LaBiS<sub>2</sub>Cl<sub>2</sub> (Pmn2<sub>1</sub>) | r²SCAN | net moment: 0.0 μB per atom